Calculated properties

Within r²SCAN, Rb2Al2H3 in Pmma is found to have a formation enthalpy of -0.1 eV atom⁻¹. B2 CdSe was studied in r2SCAN+rVV10, where its net spin moment equals 0.0 Bohr magnetons per atom. Within r²SCAN, HfMg2O4 in No. 227 is found to have an energy above the lowest-energy combination of other phases of 78 meV per atom. BiSrRb in No. 129 was studied in r2SCAN+rVV10, where its average volume per atom equals 47 Å³ per atom. BeLiPO4 in No. 82 was studied in G0W0 from r2SCAN, before the exciton, where its calculated QP gap Eg (G₀W₀, no e–h interaction) equals 10.42 eV. Within HSE, PaCsF6 in No. 163 is found to have a calculated smallest direct band-gap energy Eg,dir of 6.81 eV. KLaS2 in R-3m was studied in HSEsol, where its calculated smallest direct band-gap energy Eg,dir equals 3.68 eV, its crystal density equals 3.55 g/cm³ and its energy above the lowest-energy combination of other phases equals -102 meV per atom. TiCrP in Pnma (no spin) was studied in r²SCAN, where its formation enthalpy equals -0.9 eV atom⁻¹. LuNi2Al in F-43m was studied in r²SCAN, where its formation enthalpy equals -0.1 eV atom⁻¹. Within r2SCAN+rVV10, CsNiSe2H in No. 11 is found to have a crystal density of 4.45 g/cm³, an energy above the lowest-energy combination of other phases of 94 meV per atom and an E_coh of 3.27 eV atom⁻¹. Pd2IrCo2 in No. 71 was studied in r²SCAN, where its average volume per atom equals 14 Å³ per atom. Within r2SCAN with spin-orbit coupling, NiCs2SbAs in No. 40 is found to have a r2SCAN spin splitting at the valence band maximum of 0.000 meV, a Rashba spin-orbit coupling strength at the top of the valence band in r2SCAN of 0.02 eV Å, a r2SCAN spin splitting at the conduction band minimum of 27 meV and a ΔE_valley (VBM, r2SCAN) of 0.000 meV. VUNaO6 in No. 143 was studied in r²SCAN, where its net spin moment equals 0.0 Bohr magnetons per atom. Sr(ClO3)2 in Fdd2 was studied in r²SCAN, where its average volume per atom equals 15 Å³ per atom. Within r2SCAN+U+rVV10, Mn2GeO5 in No. 2 is found to have a crystal density of 5.41 g/cm³. Fe2OCl4 in P-1 was studied in r2SCAN+U, where its average volume per atom equals 26 Å³ per atom.